First-principles data

Crystal	Symmetry	Method	K$_{0}$ [GPa]
CsPt2Te3	R-3m	r2SCAN+rVV10	27